CaIr₂O₆ (P-31m, No. 162), (0001)-oriented surface / DFT (r2SCAN) (remark: may be polar) / surface formation energy: 0.93 J/m^2
stannite-type Cu₂CdSiTe₄ / a search for surface states (r2SCAN+rVV10) / calculated energy depth to which empty surface states extend into the bandgap: 0.00 eV / calculated intrusion of filled surface bands into the bulk gap: 0.00 eV / calculated energy range of the band gap covered by surface states: 0.00 eV
TiCo₄Al₃ (I4/mmm, No. 139) / DFT (r2SCAN) / current spin polarization P (majority minus minority): 0.00 % / smallest principal plasma frequency: 0.77 eV / maximum plasma frequency over all directions: 4.74 eV / ρ0λ: 17.3 10⁻¹⁶ Ω m² / ρ0λ along the optimal transport axis: 11.7 10⁻¹⁶ Ω m² / resistivity × electron MFP, worst axis: 379.5 10⁻¹⁶ Ω m²
AgZn2InPo4 (I-42m) / r2SCAN+rVV10 / modulus of elasticity in shear: 14 GPa / Young's modulus (Y): 37 GPa
Ti₃GeC₂ MAX phase, (10-10)-oriented surface / DFT (r2SCAN) / ΔE_F* (r2SCAN): -1.84 eV
FeCoSn4 (I422) / DFT (r2SCAN) / magnetization M: 0.00 μB per atom
Ag3AuTa12O32 (P222) / hybrid DFT (HSE06) / E_f: -2.54 eV atom⁻¹
Sn₃SbSe₆ (P2₁/m, No. 11) / r2SCAN+rVV10 / mass density: 5.83 g/cc / decomposition energy (negative if stable): 41 meV per atom / cohesive energy: 3.31 eV atom⁻¹ / electronic DOS g(EF): 0.26 per eV per atom
Cu₂MgSiSe₂S₂ (C2, No. 5) / an optimally tuned hybrid (PBE-based) / optimally tuned short-range exact-exchange fraction: 26.2 % / ⟨r²⟩ − ⟨r⟩² of the Wannier function used for tuning: 3.54 Å²
MgCuZn (Imma) / DFT (r2SCAN) / mass density: 5.71 g/cc / decomposition energy (negative if stable): -19 meV per atom / cohesive energy: 2.57 eV atom⁻¹ / electronic DOS g(EF): 0.23 per eV per atom
Y₁₅CrO₁₆(O₂)₈ (Cm, No. 8) / DFT (r2SCAN) (remark: the magnetic order is undecided) / largest atom-resolved magnetic moment: 2.47 Bohr magnetons / spontaneous magnetization: 0.06 T / min(E_non-FM) − EFM: 0.0 meV per magnetic atom
LuYO₃ (Pnma, No. 62) / DFT (r2SCAN) / magnetization M: 0.00 μB per atom